First-principles data

hybrid DFT (HSE06) run on ZrSn3C4 [P-43m, no. 215] (remark: doubtful: it includes the strain energy of another functional's geometry) finished: energy relative to the composition-weighted average of ZrC and SnC in their F-43m forms = 63.98 meV per atom